Within PBEsol, AuCuSb (P4/nmm, #129) is found to have an electronic density of states near the Fermi level (within about 0.2 eV) of 0.327 states/eV per atom.
Within BLYP, a 2D sheet of MoReTe4 is found to have an electronic density of states near the Fermi level (within about 0.2 eV) of 0.361 states/eV per atom.